DFT results

[optB88-vdW on rev-vdW-DF2 geometries] hydroxylated rutile SnO2(110), with 4.7 terminal OH and 4.7 bridging OH per nm², ordered monolayer of the silanetriol C18H40O3Si (O-H* + R-Si(OH)3 → O-Si(OH)2R* + H2O, R = octadecyl), 4.66 molecules per nm², 2 per cell (remark: this kind of calculation missed its lab check; sensitive to the slab's thickness; such changes were mostly too negative; the silanes aren't cross-linked): vacuum level shift ΔE_vac on coating, excluding band bending = 0.06 eV